Calculated properties

r²SCAN gives the (11-22) surface of Fe5Si3 (P63/mcm) a surface energy per unit area of 1.9 J m-2. r2SCAN+rVV10 predicts that the (111) Ga$_2$SnGeSe$_6$ surface (#43) (remark: perhaps lowered by a distortion) has a surface energy per unit area of 0.4 J m-2. r²SCAN gives the (10-11) ε-tantalum(III) nitride surface (#189) a surface energy per unit area of 2.6 J m-2. r2SCAN+rVV10 predicts that the (201) Tl$_4$SeI$_2$ surface (#55) has a surface energy per unit area of 0.2 J m-2. r²SCAN gives the (20-21) surface of V2CP MAX phase (P63/mmc) a surface energy per unit area of 2.0 J m-2. r2SCAN+rVV10 gives the (100) Sr$_2$Bi surface (#139) a surface energy per unit area of 0.6 J m-2. r²SCAN gives the (20-21) surface of Cr5Ga (P-3m1) a surface energy per unit area of 2.3 J m-2. r2SCAN+rVV10 predicts that the (101) Fe(C$_4$H$_8$O$_2$)Cl$_2$·2H$_2$O surface (#14) has a surface energy per unit area of 0.2 J m-2. r²SCAN gives the (0001) surface of Li7TaO6 (R3) a surface energy per unit area of 0.6 J m-2. r²SCAN gives the (010) Ti$_2$ZnGa$_3$ surface (#65) a surface energy per unit area of 1.5 J m-2. r²SCAN predicts that the (20-21) Fe$_3$GaSn$_2$ surface (#191) has a surface energy per unit area of 1.3 J m-2. r²SCAN gives a (110)-oriented surface of Ba$_5$Ru$_2$O$_9$(O$_2$) (#15) (remark: perhaps lowered by a distortion) a surface energy per unit area of 0.8 J m-2. r²SCAN gives the (100) surface of ZnBe2Te3 (Imm2) a surface energy per unit area of 0.4 J m-2. r2SCAN+rVV10 gives the (10-13) Cu$_6$I$_5$Br surface (#156) a surface energy per unit area of 0.2 J m-2. r²SCAN gives the (0001) surface of Zr5Sn3 (P63/mcm) a surface energy per unit area of 1.6 J m-2. r2SCAN+rVV10 predicts that the (11-20) CdAl$_4$Sb$_4$S surface (#160) has a surface energy per unit area of 0.7 J m-2. r²SCAN predicts that the (331) MgCu2-type ScNi$_2$ surface (NM calculation) has a surface energy per unit area of 2.1 J m-2. r2SCAN+rVV10 gives the (102) ordered In$_{0.5}$Ga$_{0.5}$N surface (#122) a surface energy per unit area of 1.9 J m-2. r²SCAN predicts that the (210) ordered Ba$_{0.75}$Sr$_{0.25}$O surface (#221) has a surface energy per unit area of 0.6 J m-2. r2SCAN+rVV10 predicts that a (011)-oriented surface of crystalline pyrazine (C$_4$H$_4$N$_2$) has a surface energy per unit area of 0.1 J m-2. r²SCAN predicts that the (310) Sc$_2$FeRu$_2$Rh$_3$B$_2$ surface (#55) has a surface energy per unit area of 2.4 J m-2. r2SCAN+rVV10 predicts that a (11-1)-oriented surface of monoclinic potassium hexachlorotellurate(IV) has a surface energy per unit area of 0.2 J m-2. r²SCAN predicts that the (10-17) Mn$_2$FeTaO$_6$ surface (#146) (remark: perhaps lowered by a distortion) has a surface energy per unit area of 1.0 J m-2. r2SCAN+rVV10 predicts that the (110) chalcopyrite silver indium disulfide surface (#122) has a surface energy per unit area of 0.6 J m-2.